DFT results

compound & space group & theory & energy separation between the two highest valence bands [eV] \\
\hline
Cu1 Rb5 Sb2 & R-3m, rhombohedral & r2SCAN+rVV10 & 0.00 \\